Calculated properties

* α-quartz SiO2 in P3221, C on O's site next to Mg on Si's site, charge 0, spin 1, about C1 symmetry, nucleus: O with 2 Si at 1.61 to 1.62 Å, 3.09 Å from the atom with the most spin: r2SCAN on HSE06 geometries (remark: the ground state is unsure; in a test radical the isotropic part was over 25% off the all-electron value) ¹⁷O Fermi contact term -6.09 MHz, anisotropic part b of the ¹⁷O hyperfine interaction (A∥ = a$_{iso}$ + 2b) -1.15 MHz